Calculated properties

[r²SCAN+D3(BJ)] TaMo2S6 (space group Cm): avg. distance from S to its 3 NNs = 2.420 Å